BSi2As (I-42d), under biaxial strain of +1.5% in the (001) plane; optB86b-vdW; energy relative to the unstrained cell: 4.723 meV/atom; mean in-plane stress, positive in tension: 3.027 GPa
LaPtI (P-3m1), under biaxial strain of +0.75% in the (0001) plane; MACE-MPA-0+D3(BJ) (machine-learned potential); energy relative to the unstrained cell: 0.736 meV/atom; mean in-plane stress, positive in tension: 0.493 GPa
Cu2CdSiS2Te2 (C2), -1% uniaxial strain along [001]; PBEsol; energy relative to the unstrained cell: 0.338 meV/atom; uniaxial stress, positive in tension: -0.475 GPa
AgHg2GaTe4 (I-42m), -1.2% biaxial strain in the (001) plane; PBEsol+D3; energy relative to the unstrained cell: 1.273 meV/atom; mean in-plane stress, positive in tension: -0.515 GPa
α-V2O5 (Pmmn), +1.5% uniaxial strain along [010]; MACE-MPA-0 (machine-learned potential) (remark: doubtful: it relaxed to a cell whose proportions differ from the given one's by over 8%); energy relative to the unstrained cell: 0.923 meV/atom; uniaxial stress, positive in tension: 1.394 GPa
ordered NbAs0.5P0.5 (Pc), [100]–[010] shear strain: +5.4%; PBEsol; energy relative to the unstrained cell: 11.54 meV/atom; shear stress: 4.288 GPa
Ag2HgBr2I2 (P1), under biaxial strain of -0.75% in the (010) plane; GFN1-xTB (tight binding); energy relative to the unstrained cell: 0.233 meV/atom; mean in-plane stress, positive in tension: -0.141 GPa
ScAlCO (P63mc), +1.6% uniaxial strain along [1-100], other dimensions held; r2SCAN; energy relative to the unstrained cell: 3.076 meV/atom; uniaxial stress, positive in tension: 5.497 GPa